Relaxed structures from a DFT study of interstitial N at the threading mixed (a+c) dislocation in AlN (P63mc)

They can include metastable forms and reference structures, such as a clean host or a free molecule. Learned potentials proposed many of the starting structures, and made any amorphous part.

The defect in the dipole's cell (Al336N337, charge +1), relaxed in r2SCAN:
673
Lattice="18.421 -18.8895 1.8583 18.7425 18.8895 -2.6399 0 0 9.9566" pbc="T T T"
N 22.891 11.659 -1.537
Al 27.48 7.24 -1.407
N 16.71 11.745 -1.448
N 19.831 11.701 -1.407
Al 25.933 9.859 -1.267
N 21.564 14.379 -1.258
Al 13.494 9.937 -1.165
N 18.487 14.424 -1.199
N 15.365 14.494 -1.216
Al 24.43 7.211 -1.078
Al 26.064 4.581 -1.043
Al 15.109 7.201 -1.002
Al 22.873 9.874 -0.993
Al 24.461 12.524 -1.012
Al 18.258 7.213 -0.882
Al 21.365 7.202 -0.908
Al 16.656 9.915 -0.93
Al 19.787 9.895 -0.88
Al 15.16 12.642 -0.871
N 20.401 17.101 -0.937
N 17.323 17.16 -0.889
Al 27.898 2.029 -0.759
Al 16.833 4.514 -0.801
Al 19.956 4.518 -0.771
Al 23.034 4.52 -0.843
Al 18.309 12.6 -0.762
Al 21.41 12.571 -0.805
Al 24.848 1.85 -0.678
Al 34.524 1.027 -0.579
Al 31.419 1.268 -0.613
Al 18.68 1.819 -0.584
Al 21.768 1.819 -0.609
Al 29.606 -0.494 -0.509
Al 16.999 15.341 -0.511
Al 20.09 15.289 -0.539
Al 26.663 -0.803 -0.402
N 31.865 4.684 -0.296
Al 18.926 18.019 -0.223
N 30.598 -4.107 -0.087
Al 9.444 0.453 -0.066
Al 33.412 3.725 -0.067
Al 28.701 -3.406 0.024
N 7.096 4.413 -0.011
Al 6.559 0.78 0.067
Al 3.507 0.872 0.086
Al 13.176 -3.682 0.234
N 28.965 4.656 0.329
N 8.832 7.094 0.292
Al 5.433 3.538 0.398
N 10.402 9.903 0.423
Al 30.402 -6.107 0.505
N 10.373 4.269 0.474
N 27.428 7.257 0.472
N 8.716 -4.666 0.636
Al 8.622 3.43 0.604
N 11.963 7.115 0.644
N 25.891 9.886 0.618
Al 11.763 -6.371 0.709
Al 30.537 3.918 0.739
Al 7.191 6.203 0.697
N 7.168 -7.274 0.795
N 26.049 4.56 0.837
N 24.409 7.213 0.808
N 13.519 9.943 0.753
Al 29.006 6.416 0.889
N 15.125 7.194 0.911
N 22.846 9.891 0.898
N 24.408 12.564 0.876
Al 10.251 -9.017 0.978
Al 10.271 -3.873 0.999
N 32.685 -1.552 1.044
N 13.678 4.411 0.96
N 23.043 4.508 1.049
Al 10.36 6.118 1.034
N 18.267 7.21 1.022
N 21.362 7.202 0.988
Al 27.465 9.014 1.043
N 16.663 9.928 0.979
N 19.776 9.907 1.019
N 15.164 12.668 1.03
N 27.949 1.954 1.124
N 16.854 4.496 1.107
N 19.973 4.506 1.129
N 18.287 12.623 1.141
N 21.371 12.6 1.091
Al 8.741 -6.413 1.206
N 5.822 -4.574 1.176
Al 32.296 -3.374 1.196
N 24.877 1.821 1.221
Al 11.933 8.964 1.18
N 34.521 1.047 1.324
N 31.449 1.366 1.282
N 12.503 1.611 1.328
N 15.607 1.763 1.31
N 18.703 1.801 1.319
N 21.792 1.801 1.292
Al 25.976 6.349 1.31
Al 13.536 11.762 1.348
N 29.575 -0.539 1.367
Al 27.614 3.745 1.394
Al 13.555 6.254 1.413
Al 24.405 8.987 1.375
N 20.023 15.324 1.36
N 16.918 15.36 1.386
N 7.796 -1.968 1.506
N 20.521 -0.907 1.521
N 23.605 -0.901 1.501
N 26.674 -0.843 1.491
Al 12.162 3.437 1.539
Al 22.925 6.306 1.546
Al 15.077 9.015 1.461
N 4.732 -1.834 1.623
N 11.321 -1.331 1.634
N 14.352 -0.995 1.632
N 17.437 -0.918 1.562
Al 24.612 3.632 1.639
Al 16.714 6.312 1.598
Al 19.838 6.31 1.637
Al 18.223 9.01 1.592
Al 21.331 8.989 1.562
Al 16.703 11.719 1.631
Al 22.911 11.653 1.552
N 22.325 -14.386 1.722
N 19.211 -14.332 1.745
Al 7.385 -3.749 1.736
N 19.236 -3.613 1.744
N 22.333 -3.617 1.714
Al 34.302 -0.773 1.707
Al 15.321 3.581 1.714
Al 21.547 3.611 1.749
Al 19.834 11.685 1.672
N 18.863 18.055 1.674
N 25.464 -3.593 1.758
Al 31.324 -0.5 1.829
N 9.415 0.485 1.796
Al 18.45 3.613 1.773
N 33.385 3.792 1.801
Al 21.552 14.357 1.825
Al 15.27 14.457 1.76
N 16.153 -14.263 1.906
N 20.93 -11.684 1.876
N 24.076 -11.738 1.927
N 22.543 -9.02 1.925
N 20.932 -6.316 1.864
N 24.056 -6.324 1.889
N 16.169 -3.633 1.859
Al 23.373 0.918 1.928
Al 26.48 0.996 1.871
Al 29.595 1.407 1.934
Al 18.462 14.39 1.87
Al 18.859 -17.966 1.987
N 17.832 -11.641 1.98
N 19.425 -8.99 1.956
N 25.686 -9.033 2.036
N 17.837 -6.307 1.956
N 27.204 -6.278 2.042
Al 4.402 -3.642 1.998
N 28.691 -3.506 1.955
N 6.565 0.819 1.956
Al 14.128 0.833 2.007
N 3.519 0.898 1.984
Al 17.197 0.897 1.986
Al 20.281 0.906 1.967
N 16.337 -8.978 2.131
N 13.149 -3.758 2.1
Al 33.049 2.013 2.072
Al 20.377 17.076 2.137
Al 20.736 -15.29 2.233
N 14.773 -6.34 2.183
Al 19.013 -1.802 2.199
Al 22.095 -1.799 2.167
Al 25.187 -1.762 2.169
Al 28.299 -1.633 2.165
Al 11.175 0.521 2.179
Al 17.302 17.127 2.179
Al 17.67 -15.241 2.322
N 14.764 -11.604 2.253
Al 15.945 -1.824 2.279
Al 9.49 -1.491 2.34
Al 6.351 -1.016 2.292
N 5.453 3.572 2.305
Al 22.47 -12.616 2.428
N 13.262 -8.971 2.45
Al 17.733 -4.505 2.447
Al 20.802 -4.506 2.363
Al 23.913 -4.5 2.367
Al 12.9 -1.968 2.395
Al 3.256 -0.921 2.362
Al 19.372 -12.574 2.461
Al 20.976 -9.901 2.509
Al 24.095 -9.934 2.544
Al 19.397 -7.198 2.518
Al 22.494 -7.213 2.479
N 30.408 -6.118 2.453
Al 27.082 -4.431 2.459
N 8.641 3.439 2.497
N 30.408 3.709 2.504
Al 17.895 -9.874 2.621
Al 25.628 -7.204 2.568
N 11.71 -6.34 2.588
N 7.215 6.218 2.606
Al 16.316 -12.526 2.653
N 11.719 -11.593 2.671
Al 27.235 -9.958 2.726
Al 16.339 -7.2 2.691
Al 14.715 -4.551 2.651
Al 8.198 1.593 2.657
Al 5.118 1.744 2.671
Al 2.041 1.807 2.687
Al 28.773 -7.143 2.794
N 10.142 -3.656 2.77
Al 31.956 4.613 2.82
N 28.952 6.368 2.769
Al 14.835 -9.849 2.882
N 10.199 -8.993 2.859
N 27.418 8.985 2.926
Al 13.291 -12.471 3.044
Al 13.291 -7.205 3.01
N 10.414 6.12 2.957
N 8.684 -6.359 3.084
Al 11.701 -4.551 3.103
Al 30.41 -4.327 3.148
N 32.139 -3.462 3.086
Al 7.098 4.37 3.051
N 11.965 8.954 3.1
N 25.925 6.313 3.197
Al 11.783 -9.848 3.268
N 27.521 3.669 3.26
N 13.583 6.241 3.324
N 24.367 8.969 3.264
N 13.557 11.762 3.259
N 12.14 3.449 3.43
Al 29.079 4.628 3.445
N 22.885 6.282 3.44
Al 8.795 7.07 3.353
N 15.095 9.015 3.373
N 22.892 11.658 3.442
Al 10.259 -7.245 3.452
N 24.549 3.592 3.531
N 16.71 6.301 3.503
N 19.813 6.296 3.537
N 18.217 9.015 3.496
N 21.31 8.984 3.458
Al 10.343 9.861 3.493
N 16.704 11.751 3.541
N 7.281 -3.662 3.601
N 34.231 -0.769 3.592
N 15.299 3.562 3.621
N 21.5 3.58 3.648
Al 10.411 4.287 3.558
Al 27.479 7.242 3.571
N 19.831 11.699 3.572
N 31.298 -0.554 3.702
N 18.416 3.589 3.676
Al 11.942 7.112 3.704
Al 25.932 9.859 3.712
N 21.57 14.377 3.719
N 15.347 14.522 3.706
Al 8.836 -4.623 3.754
N 23.324 0.881 3.829
N 26.429 0.955 3.774
N 29.544 1.316 3.825
Al 13.498 9.915 3.825
N 18.502 14.416 3.773
N 18.865 -17.943 3.887
Al 7.217 -7.255 3.893
N 4.326 -3.596 3.889
N 14.101 0.799 3.903
N 17.161 0.865 3.885
N 20.238 0.873 3.868
Al 26.062 4.582 3.934
Al 24.429 7.211 3.9
N 33.027 2.049 3.952
Al 13.653 4.449 4.021
Al 15.11 7.196 3.978
Al 16.653 9.916 4.048
Al 22.873 9.874 3.985
Al 24.461 12.524 3.966
N 20.403 17.101 4.039
N 20.748 -15.267 4.135
N 18.97 -1.835 4.098
N 22.052 -1.833 4.068
N 25.144 -1.8 4.071
N 28.231 -1.68 4.06
Al 32.635 -1.673 4.07
N 11.154 0.553 4.054
Al 23.032 4.521 4.135
Al 18.257 7.213 4.096
Al 21.364 7.202 4.071
Al 19.787 9.893 4.098
Al 15.141 12.654 4.084
N 17.327 17.163 4.086
N 17.669 -15.218 4.217
N 15.902 -1.863 4.174
N 9.43 -1.381 4.241
N 6.288 -0.961 4.194
Al 27.895 2.03 4.215
Al 16.833 4.513 4.178
Al 19.955 4.518 4.207
Al 18.311 12.596 4.217
Al 21.411 12.57 4.173
N 22.48 -12.596 4.33
Al 5.837 -4.596 4.275
N 17.687 -4.535 4.34
N 20.763 -4.531 4.261
N 23.869 -4.528 4.271
N 12.879 -2.024 4.273
N 3.192 -0.875 4.261
Al 24.841 1.855 4.298
N 19.367 -12.558 4.357
N 20.967 -9.896 4.408
N 19.368 -7.209 4.414
N 22.479 -7.225 4.382
N 26.998 -4.475 4.36
Al 34.498 0.997 4.383
Al 31.411 1.234 4.359
Al 12.503 1.675 4.399
Al 15.589 1.792 4.385
Al 18.678 1.819 4.395
Al 21.764 1.82 4.369
Al 20.102 15.288 4.437
N 16.296 -12.507 4.539
N 17.871 -9.87 4.513
N 24.101 -9.932 4.451
N 25.625 -7.223 4.48
N 14.651 -4.587 4.535
Al 29.566 -0.497 4.49
N 8.145 1.66 4.548
Al 17.046 15.342 4.451
Al 17.389 -17.023 4.616
N 27.251 -9.979 4.642
N 16.294 -7.215 4.579
Al 7.744 -2.042 4.606
Al 17.417 -0.894 4.64
Al 20.493 -0.888 4.599
Al 23.567 -0.876 4.58
Al 26.625 -0.788 4.569
N 1.99 1.847 4.585
N 5.073 1.791 4.57
N 28.766 -7.211 4.701
Al 4.703 -1.866 4.701
Al 11.291 -1.212 4.73
Al 14.337 -0.953 4.709
N 31.873 4.685 4.683
Al 19.248 -14.365 4.828
Al 22.346 -14.416 4.796
N 14.794 -9.859 4.768
Al 19.215 -3.596 4.824
Al 22.292 -3.599 4.789
Al 25.379 -3.57 4.823
Al 18.935 18.022 4.756
N 13.244 -12.499 4.922
N 13.233 -7.234 4.894
Al 20.916 -6.305 4.942
Al 16.166 -3.607 4.945
Al 28.418 -3.417 4.937
Al 9.443 0.453 4.912
Al 33.411 3.712 4.908
Al 16.212 -14.3 4.999
Al 24.067 -11.753 4.996
Al 20.942 -11.698 4.955
Al 19.433 -8.988 5.038
Al 22.532 -9.02 4.999
Al 17.839 -6.294 5.04
Al 24.02 -6.311 4.962
N 11.615 -4.632 4.971
N 30.127 -4.428 5.044
Al 6.557 0.78 5.045
N 7.094 4.411 4.967
Al 17.867 -11.654 5.067
N 11.735 -9.874 5.149
Al 25.656 -9.041 5.101
Al 27.146 -6.265 5.103
Al 3.502 0.871 5.064
Al 16.364 -8.975 5.221
Al 13.175 -3.682 5.212
Al 14.818 -11.624 5.346
N 10.2 -7.277 5.331
Al 14.793 -6.319 5.278
N 28.966 4.659 5.306
N 8.827 7.089 5.271
Al 30.297 -6.337 5.409
Al 5.431 3.537 5.377
N 10.376 9.887 5.412
Al 13.305 -8.981 5.545
N 10.373 4.268 5.453
N 27.429 7.258 5.451
N 8.716 -4.665 5.614
Al 8.621 3.43 5.583
N 11.962 7.114 5.622
N 25.89 9.886 5.596
Al 11.762 -6.37 5.687
Al 30.54 3.92 5.706
Al 7.188 6.2 5.677
N 13.51 9.958 5.739
Al 11.78 -11.619 5.769
N 7.168 -7.274 5.774
N 26.048 4.561 5.815
N 24.408 7.214 5.787
N 13.677 4.412 5.938
Al 29.007 6.417 5.868
N 15.122 7.198 5.89
N 22.845 9.891 5.877
N 24.407 12.564 5.854
Al 10.25 -9.017 5.956
Al 10.271 -3.873 5.978
N 32.682 -1.551 5.999
N 23.041 4.509 6.028
Al 10.358 6.117 6.013
N 18.265 7.212 6
N 21.361 7.203 5.966
Al 27.465 9.014 6.022
N 16.657 9.929 5.954
N 19.774 9.908 5.998
N 15.138 12.701 5.996
N 27.95 1.957 6.1
N 16.853 4.497 6.086
N 19.972 4.507 6.107
N 18.28 12.627 6.12
N 21.369 12.6 6.07
Al 8.741 -6.413 6.184
N 5.824 -4.575 6.154
N 24.871 1.828 6.198
Al 11.926 8.965 6.158
N 34.519 1.06 6.286
N 31.449 1.36 6.253
N 12.502 1.611 6.306
N 15.606 1.763 6.289
N 18.701 1.802 6.297
N 21.789 1.803 6.27
Al 25.976 6.35 6.289
Al 13.475 11.803 6.319
N 20.036 15.326 6.336
Al 32.599 -3.286 6.447
N 29.562 -0.542 6.36
Al 27.615 3.749 6.37
Al 13.554 6.255 6.392
Al 15.069 9.023 6.441
Al 24.404 8.987 6.354
N 16.952 15.372 6.353
N 17.335 -16.991 6.51
N 7.797 -1.968 6.484
N 17.434 -0.918 6.541
N 20.515 -0.906 6.5
N 23.59 -0.896 6.479
N 26.641 -0.818 6.462
Al 12.161 3.437 6.517
Al 22.924 6.307 6.524
Al 21.33 8.99 6.54
Al 22.91 11.653 6.531
N 4.733 -1.834 6.601
N 11.32 -1.332 6.612
N 14.351 -0.995 6.611
Al 24.61 3.636 6.619
Al 16.712 6.314 6.576
Al 19.836 6.311 6.615
Al 18.22 9.011 6.571
Al 16.689 11.716 6.598
N 22.323 -14.388 6.7
N 19.207 -14.336 6.723
Al 7.386 -3.748 6.714
N 19.229 -3.613 6.723
N 22.311 -3.616 6.693
N 25.394 -3.589 6.733
Al 34.323 -0.745 6.671
Al 15.321 3.581 6.693
Al 21.546 3.612 6.728
Al 19.83 11.685 6.651
N 18.885 18.061 6.652
N 20.926 -6.317 6.843
N 16.166 -3.634 6.838
N 28.375 -3.419 6.805
Al 31.316 -0.495 6.809
N 9.415 0.486 6.774
Al 18.449 3.613 6.751
N 33.385 3.789 6.778
Al 21.559 14.355 6.805
N 16.15 -14.268 6.883
N 20.928 -11.687 6.854
N 24.074 -11.74 6.906
N 19.423 -8.992 6.935
N 22.539 -9.023 6.903
N 17.834 -6.308 6.935
N 24.042 -6.323 6.869
N 6.565 0.82 6.934
Al 20.279 0.907 6.946
Al 23.37 0.922 6.907
Al 26.474 1.011 6.852
Al 29.604 1.435 6.921
Al 15.404 14.415 6.865
Al 18.486 14.392 6.857
Al 18.849 -17.971 6.963
N 17.831 -11.643 6.958
N 25.681 -9.036 7.013
N 27.178 -6.261 7.021
Al 29.944 -4.38 7.05
Al 4.405 -3.643 6.976
Al 14.128 0.834 6.986
N 3.519 0.899 6.961
Al 17.196 0.898 6.964
N 16.337 -8.978 7.11
N 13.148 -3.758 7.078
Al 22.087 -1.798 7.147
Al 25.169 -1.755 7.146
Al 33.049 2.012 7.053
Al 20.39 17.077 7.119
Al 20.733 -15.292 7.211
N 14.765 -11.604 7.231
N 14.772 -6.341 7.162
Al 19.01 -1.801 7.179
Al 28.247 -1.593 7.153
Al 11.175 0.522 7.157
Al 17.33 17.143 7.167
Al 17.665 -15.249 7.298
N 30.295 -6.235 7.308
Al 20.791 -4.508 7.343
Al 15.944 -1.824 7.257
Al 9.49 -1.49 7.318
Al 6.352 -1.016 7.27
Al 3.259 -0.92 7.339
N 5.454 3.575 7.284
Al 19.37 -12.577 7.439
Al 22.469 -12.617 7.407
N 13.262 -8.971 7.428
Al 17.729 -4.506 7.426
Al 23.88 -4.501 7.353
Al 12.899 -1.968 7.373
Al 20.974 -9.903 7.488
Al 24.091 -9.936 7.523
Al 19.394 -7.2 7.497
Al 22.488 -7.216 7.458
Al 25.615 -7.207 7.544
Al 26.967 -4.42 7.477
N 8.64 3.441 7.476
N 30.408 3.698 7.471
Al 16.315 -12.53 7.631
N 11.721 -11.594 7.649
Al 17.894 -9.876 7.599
N 11.71 -6.34 7.566
Al 14.713 -4.551 7.63
Al 8.198 1.595 7.636
Al 5.119 1.745 7.65
N 7.22 6.226 7.586
Al 27.222 -9.968 7.714
Al 16.337 -7.201 7.669
N 10.142 -3.656 7.749
Al 2.042 1.809 7.665
N 28.954 6.364 7.748
N 10.2 -8.993 7.837
Al 28.741 -7.166 7.801
Al 31.954 4.608 7.795
Al 14.835 -9.85 7.861
N 10.416 6.125 7.935
N 27.419 8.984 7.905
Al 13.294 -12.471 8.022
Al 13.291 -7.205 7.989
Al 7.1 4.375 8.031
N 8.684 -6.359 8.063
Al 11.701 -4.552 8.081
N 11.973 8.962 8.073
Al 11.783 -9.848 8.246
N 27.522 3.667 8.237
N 25.926 6.313 8.175
N 24.367 8.969 8.242
N 32.408 -3.291 8.31
N 13.582 6.244 8.302
Al 8.803 7.084 8.333
N 13.555 11.801 8.25
Al 10.259 -7.245 8.43
N 12.14 3.451 8.408
Al 29.082 4.623 8.424
N 22.886 6.282 8.419
N 15.094 9.023 8.351
N 21.31 8.985 8.436
N 30.968 -3.627 8.464
N 24.551 3.591 8.51
Al 10.412 4.291 8.536
N 16.709 6.303 8.481
N 19.813 6.296 8.515
N 18.218 9.014 8.474
Al 10.379 9.907 8.472
N 7.282 -3.662 8.579
N 34.297 -0.71 8.559
N 15.299 3.563 8.599
N 21.502 3.58 8.627
Al 8.836 -4.624 8.732
N 31.345 -0.501 8.672
N 18.417 3.589 8.655
Al 11.944 7.12 8.682
N 20.241 0.873 8.847
N 23.33 0.879 8.809
N 26.439 0.95 8.757
N 29.554 1.332 8.809
N 18.865 -17.941 8.864
Al 7.217 -7.255 8.872
N 4.33 -3.596 8.867
N 14.101 0.799 8.881
N 17.162 0.865 8.863
N 33.043 2.065 8.938
N 22.064 -1.832 9.048
N 28.277 -1.682 9.049
N 11.155 0.553 9.032
Al 13.653 4.451 8.999
N 20.749 -15.265 9.113
N 18.975 -1.835 9.077
N 25.169 -1.798 9.051
Al 32.729 -1.517 9.13
N 17.67 -15.215 9.192
N 20.778 -4.529 9.243
N 15.905 -1.863 9.153
N 9.431 -1.381 9.22
N 6.291 -0.96 9.172
N 3.2 -0.874 9.239
N 19.369 -12.556 9.335
N 22.482 -12.593 9.309
Al 5.839 -4.597 9.253
N 17.692 -4.534 9.319
N 23.915 -4.518 9.261
N 12.88 -2.023 9.252
N 20.971 -9.893 9.387
N 24.11 -9.923 9.431
N 19.373 -7.207 9.393
N 22.491 -7.218 9.361
N 27.139 -4.429 9.395
Al 12.504 1.676 9.377
Al 15.59 1.792 9.363
N 16.296 -12.507 9.517
N 17.873 -9.869 9.491
N 25.657 -7.203 9.458
N 14.653 -4.587 9.513
N 8.146 1.661 9.526
N 5.076 1.792 9.548
Al 17.391 -17.018 9.591
N 27.269 -9.953 9.63
N 16.295 -7.215 9.558
Al 7.746 -2.043 9.585
Al 17.42 -0.894 9.619
Al 20.5 -0.889 9.578
Al 23.584 -0.878 9.558
N 1.997 1.85 9.563
N 14.794 -9.86 9.747
N 28.852 -7.114 9.727
Al 4.708 -1.866 9.68
Al 11.293 -1.212 9.709
Al 14.339 -0.953 9.687
Al 19.249 -14.363 9.806
Al 22.347 -14.413 9.775
Al 19.223 -3.596 9.803
Al 22.314 -3.598 9.769
Al 25.447 -3.556 9.818
N 13.244 -12.502 9.9
Al 20.944 -11.695 9.933
N 13.234 -7.234 9.873
Al 20.924 -6.304 9.921
Al 24.04 -6.306 9.942
N 11.616 -4.632 9.949
Al 16.169 -3.607 9.924
Al 16.212 -14.3 9.976
Al 17.867 -11.653 10.045
Al 24.071 -11.747 9.975
Al 19.435 -8.987 10.016
Al 22.537 -9.016 9.978
Al 17.842 -6.294 10.019
N 11.735 -9.875 10.127
Al 25.668 -9.027 10.084
Al 27.19 -6.241 10.096
Al 16.364 -8.975 10.199
Al 14.818 -11.626 10.325
N 10.2 -7.277 10.309
Al 14.795 -6.319 10.256
Al 13.306 -8.981 10.523
Al 11.781 -11.62 10.748
N 17.352 -16.976 11.489
